Computed values

| compound | system | theory | avg. d(Pb–O_phosphoryl) [Å] | mean Pb–O(aqua) distance [Å] | no. of H-bonds donated to outer H₂O | number of H-bonds accepted from outer-shell waters |
|---|---|---|---|---|---|---|
| [Pb(C2H5O7P2)(H2O)3]⁻ anion in water | roughly square pyramidal, singlet, ligand bound by 2 phosphoryl O, protonated at alcohol O and phosphoryl O; ligand, in any protonation state: 1-hydroxyethane-1,1-diphosphonate | B3LYP-D4/C-PCM with 12 explicit outer waters | 2.412 | 2.687 | 5 | 9 |